With TASK, we obtain for an O vacancy with added N near the interface of amorphous SiO2 on amorphous InGaZnO4 (1.3 Å into the amorphous InGaZnO4 from interface 1) (remark: one site in one model; the glass itself may hold the carrier; the passivant doesn't stay bonded at the defect; includes a wider rearrangement of the stack; an unsure charge correction; the same calculation in HSE06 missed its lab check) a (+5/0) charge transition level above the a-InGaZnO4 VBM of 0.91 eV and a (+4/0) charge transition level above the a-InGaZnO4 VBM of 0.93 eV.